Within r2SCAN+rVV10, AlMe2(OiPr) adsorbed on amorphous HfO2 with 6.7 F per nm² (coverage 0.84 per nm², intact) (remark: one small patch, and a learned potential made the glass; the surface is metastable, as it has a lower form) is found to have a Q_Bader(adsorbate), net of 0.13 e and an adsorbate-induced shift of the vacuum level of -0.29 eV.
the reaction Cu(P(CH3)3)(acac)* → Cu(acac)* + P(CH3)3* on Al/Cu-terminated η2-CuAl(001) (axes b < c < a) (acac: acetylacetonate) was studied in harmonic transition-state theory on RPBE//rev-vdW-DF2, where its log₁₀ of the forward rate constant kf (s⁻¹) at 200 °C equals 3.6, its log₁₀ of the forward rate constant kf (s⁻¹) at 300 °C equals 5.1, its log₁₀ of the forward rate constant kf (s⁻¹) at 400 °C equals 6.2, its log10 of the reverse rate constant in s⁻¹ at 300 °C, per site at unit coverages equals 5.2 and its log10 of the fraction of gas-phase collisions with the surface that lead to reaction at 300 °C equals -2.3.